Simulation summary

When a (110) slab of MgPd5Ag4 (P4/mmm, tetragonal) (film 4.5 angstroms in thickness) is calculated with r²SCAN+SOC, the E_vac − E_F is 4.7 eV.